When interstitial He in cubic Y2O3 (Ia-3) (in the lowest form on its migration path) is calculated with r²SCAN (remark: not checked against measurements), the relaxation volume in charge state 0 is 2.0 Å^3.

We ran HSE06 (relaxed in HSE06) + transition-state theory with r²SCAN prefactors on interstitial H in non-crystalline In-Zn oxide of metal ratio In:Zn = 2:1 (168-atom model no. 4) (remark: a learned potential made the glass; the activation energy is too high, to judge by measurements) and found that its base-10 logarithm of the defect diffusivity in cm²/s at 100 °C in the +1 charge state is -17.4, its base-10 logarithm of the defect diffusivity in cm²/s at 200 °C in the +1 charge state is -14.2, its base-10 logarithm of the defect diffusivity in cm²/s at 300 °C in the +1 charge state is -12.0 and its base-10 logarithm of the defect diffusivity in cm²/s at 400 °C in the +1 charge state is -10.6.

We ran r²SCAN with HSE06 band edges on the point defect P_Bi in orthorhombic SrBi2Ta2O9 (Cmc21) (remark: such peaks were too low in GaN) and found that its free-to-bound emission peak (radiative hole capture, initial q = 0) is 1.77 eV.

We ran optB88-vdW//rev-vdW-DF2 on Al(CH2CHCH2)I surface species on a Ni2Al3(10-11) slab with aluminum termination (remark: the same calculation in rev-vdW-DF2 missed its lab check; some starts fell apart, so it may be short-lived) and found that its ΔE_f [Al(s), CH4(g), HI(g), H2(g) reference] is -0.20 eV.

When the (N_O–Li_i) defect complex in monoclinic Ga2O3 (charge +1, spin 1/2, on the O site with 3 Ga at a mean 1.87 Å, about C1 symmetry, nucleus: N with 3 Ga at 1.89 to 1.95 Å, part of the defect and with the most spin) is calculated with HSE, the p-projected spin magnetization within the atom's PAW sphere is 0.582 electrons.

When an O atom (bonded to 2 In and 2 Ga; to 2 In and 1 Ga without the defect; 3.67 Å from the defect) at interstitial H (charge -1; as a hydroxyl; nearest metals Ga at 2.5 Å, In at 2.7 Å, Ga at 2.8 Å, Ga at 3.0 Å and In at 3.1 Å) in amorphous indium-gallium oxide (1:2 In:Ga) is calculated with HSE06 on r²SCAN geometries (remark: such values missed their lab check; a learned potential made the glass; metals trap two of the electrons, and in HSE06 such forms are almost never as stable as charge +1), the ¹⁷O QCC (C_Q) is -3.54 MHz.

We ran r²SCAN molecular dynamics on the recoil ejection of SiO from the surface of Si0.5Ge0.5(100)-(2×1) with one H per dimer atom plus 0.8 additional O per nm² (kick along the outward normal to the entire SiO group with the ligands it shares with neighbours, 3 Si–Ge and 1 O–Si surface bonds, Si 2.83 Å beneath the top atom, cell area 1.22 nm², 0 K) (remark: not checked against measurements) and found that its estimated final outward KE of escaped SiO following a recoil of 10.31 eV is 1.44 eV and its estimated final outward KE of escaped SiO following a recoil of 10.63 eV is 1.89 eV.

When solute Zr atoms in NbSi2 (P6222) (chemical-potential range limited by precipitation of the pure elements or by vacancies forming spontaneously, without other compounds as competing phases) is calculated with PBEsol on r²SCAN geometries (remark: the same calculation in r2SCAN missed its lab check; this route is in doubt), the activation energy for Nb-vacancy-mediated diffusion at equilibrium under Nb-rich conditions, referenced to the most stable site is 8.64 eV and the activation energy for Nb-vacancy-mediated diffusion at equilibrium under Si-rich conditions, referenced to the most stable site is 6.66 eV.

We ran r²SCAN+rVV10 with HSE06 band edges on Br on Se's site in Ge4SeS3 (P-1) (an ordered alloy) (remark: may be too deep; only probably shallow; this method missed its lab check) and found that its charge-state transition level (1+/0) referenced to the VBM is 1.58 eV and its charge-state transition level (1+/0) under the CBM is 0.03 eV.

We ran LAK on r²SCAN geometries on the F-43m GaSb host with carbon incorporated at 3.12% of the antimony lattice positions (5.5×10²⁰ cm⁻³) (neutral dopant repeated periodically, cell clamped at the dopant-free r2SCAN+rVV10 lattice, SO coupling ignored) (remark: not checked against measurements; the conduction band edge is ill-defined) and found that its doping-induced shift of the lowest level of the split conduction band edge is -0.424 eV, its unfolding weight of the lowest-energy CBM sublevel is 51 %, its energy of the second-lowest split conduction-band-edge level in the doped crystal relative to the undoped edge is 0.131 eV and its spectral weight of the second-lowest level of the split conduction band edge is 41 %.

When the reaction TiCp2* + H* → Ti(Cp)* + CpH* on Si/Ti-terminated C54-TiSi2(131) (axes a < b < c) is calculated with RPBE//rev-vdW-DF2 (remark: an adsorbate's ring lies on the surface, and has nearly left its metal; only an estimate, as no saddle converged), the E_a relative to separately adsorbed reactants is 1.79 eV.

When the reaction Si-O + NH3 → Si-NH2 + H-O of one molecule with one Si-O bond in densified amorphous SiO2 (at one 1.65 Å bond picked for a low transition state, with the attacked Si bonded to 4 O, and the leaving O to 2 Si at an angle of 123° to the bond, at the transition state) is calculated with r²SCAN+rVV10 (remark: the glass is a bond-switching model), the imaginary-mode wavenumber with the rest of the host held rigid is 208 cm^-1, the Si–O distance (attacked atom to leaving atom) is 2.51 Å, the distance between the attacked Si and the N of the molecule is 1.80 Å, the distance between the attacking molecule's nitrogen and the transferring hydrogen is 1.12 Å and the distance between the leaving-group oxygen and the transferring hydrogen is 1.37 Å.

When an O atom (bonded to 2 Ga and 2 Zn at 1.86 to 2.17 Å) in amorphous In-Ga-Zn oxide (In:Ga:Zn = 1:2:1) (defect-free, quenched sample 7) is calculated with r²SCAN (remark: such values missed their lab check; a learned potential made the glass; the sign means little, as η is near 1), the ¹⁷O QCC (C_Q) is 1.05 MHz and the EFG tensor asymmetry is 0.99.

We ran optB88-vdW//rev-vdW-DF2 on the reaction Ni(CH2CHCH2)(Cp)* → Ni(cyclo[CCHCHCHCH])(CH2CHCH2)* + H* on Ni/Si-terminated NiSi(111) precovered with 7.8 Ni per nm² (in-plane cell area 1.16 nm²) (remark: the same calculation in rev-vdW-DF2 missed its lab check on clean surfaces' barriers; an adsorbed state may be short-lived) and found that its reaction barrier measured from the adsorbed reactant is 0.80 eV.

When the (B_Al–Ge_Al) defect complex in wurtzite AlN (P63mc) (charge 0, spin 1/2, about C1 symmetry, nucleus: Ge with 4 N at 1.95 to 2.08 Å, part of the defect and with the most spin) is calculated with DD-PBE0 on HSE06 geometries (remark: this charge is never the stable one; the isotropic part lacks core polarization), the isotropic ⁷³Ge hyperfine constant is -574 MHz and the ⁷³Ge axial hyperfine parameter b (defined by A∥ = a + 2b) is -8.66 MHz.

We ran r²SCAN on polar orthorhombic (Pca21) Hf0.5Zr0.5O2 with Mg on 3.12% of the cation sites and Ta on 6.25% of the cation sites (fully relaxed, single Zr15Hf14Ta2MgO64 SQS) and found that its mean static dielectric constant at fixed strain is 24.2, its low-frequency dielectric constant along [100], the long axis, at constant strain is 20.9, its low-frequency dielectric constant along [010], clamped cell is 26.4 and its ε_c at fixed strain (static, polar axis) is 25.3.

We ran r²SCAN on a hydroxyl's O at interstitial H (charge +1) in amorphous InGaZnO4 of low density (5.53 g/cm³) (remark: such values missed their lab check; a learned potential made the glass; some sites aren't minima in HSE06; some sites include a lasting rearrangement of the glass) and found that its mean absolute nuclear quadrupole coupling constant C_Q of oxygen-17 across 37 sites is 5.99 MHz, its minimum absolute nuclear quadrupole coupling constant C_Q of oxygen-17 among 37 sites is 3.21 MHz, its largest absolute ¹⁷O quadrupole coupling constant C_Q among 37 sites is 7.44 MHz, its spread (1 s.d.) in the absolute value of the nuclear quadrupole coupling constant C_Q of ¹⁷O among 37 sites is 0.94 MHz, its unsigned ¹⁷O QCC (C_Q), avg. of the 7 O(1 Ga, 2 Zn) sites is 6.02 MHz and its mean magnitude of the nuclear quadrupole coupling constant C_Q of ¹⁷O over the 6 sites bonded to 2 In is 6.44 MHz.

We ran PBEsol ΔSCF on r²SCAN+rVV10 geometries on a surface Cu atom (bonded to 9 Cu, and to C of the adsorbate; level with the adsorbate-free surface's top heavy atom; one of 3 alike) beside the adsorbed product of the step NMe2* → NMe* + CH3* (earlier: NMe2 is adsorbed alone) on bare Cu(111) (coverage 1.14 per nm²) (remark: its lab check passed, but had no case like this; the product may have lower forms) and found that its Cu 2p3/2 core-level binding energy (CLBE, Fermi-level reference, aligned to one measured peak) is 932.66 eV and its Cu 2p3/2 core-level shift with respect to the substrate line is -0.15 eV.

We ran PBEsol ΔSCF on r²SCAN+rVV10 geometries on a C atom (in a molecule with no bond to the surface; bonded to 3 H and C) of intact adsorbed HexSH on Ru(0001)-(1×1)-H with H in all fcc hollows (surface coverage 0.99 nm⁻²) (remark: its lab check passed, but had no case like this; the hole is probably overscreened in this small cell) and found that its C 1s core-level binding energy (CLBE, Fermi-level reference, aligned to one measured peak) is 284.17 eV.

We ran RPBE//r²SCAN+rVV10 on the ligand transfer F* + HCOOH → HCOO* + HF, which hands HCOO to a top Zr atom (originally bonded to 5 F and 3 O) on fluorinated monoclinic ZrO2(-111) surface at a F coverage of 18.0 nm⁻² (surface area of 1.33 nm² per cell) (remark: not checked against measurements; the starting site has a lower form; the surface is metastable, as it has a lower form) and found that its E_ads of the reactant prior to reaction (more negative = stronger binding) is -0.21 eV, its E(adsorbed products) − E(separated reactants) is 0.87 eV and its energy of the separated products relative to the separated reactants, in the most stable surface configuration found is -0.08 eV.

When the reaction MoCl4(g) + 2 BH3(g) → Mo(s) + 2 BHCl2(g) + 2 H2(g) is calculated with RPBE//rev-vdW-DF2 (remark: this method missed its lab check, putting depositions too far uphill), the electronic contribution to the reaction energy is -2.54 eV, the ΔG_rxn (200 °C, each gas at 1 bar) is -3.02 eV, the ΔG_rxn (300 °C, each gas at 1 bar) is -3.10 eV and the ΔG_rxn (400 °C, each gas at 1 bar) is -3.18 eV.

When a C atom (in C5H5; bonded to H and 2 C, and to Al of the surface) of the adsorbed product of the step RuCp2 → Ru(C5H5)* + C5H5* on bare Al(111) (coverage 0.91 per nm²) is calculated with r²SCAN ΔSCF on r²SCAN+rVV10 geometries (remark: its lab check passed, but had no case like this; the product may have lower forms), the C 1s core-level binding energy (CLBE, Fermi-level reference, aligned to one measured peak) is 284.26 eV.

When Pt diffusion in bulk fcc Rh is calculated with r²SCAN (remark: this method missed its lab check), the migration energy of the substitutional platinum–rhodium vacancy complex is 1.91 eV.

When the second intermediate species formed when an aqueous HF2⁻ ion breaks the tin–oxygen bond of the SnO2 model compound Sn(OH)3-OSn(OH)3 (2 further explicit waters, etchant at 1 mol/L, a path on which the metal first binds the new group; at this point: with the bond whole and a new group other than water on the metal) is calculated with ωB97M-V/SMD//B3LYP-D4, the Wiberg index of the scissile Sn–O bond to the leaving group is 0.37, the IAO net charge q(Sn) of the central atom is 2.02 e and the IAO charge on the leaving O is -0.86 e.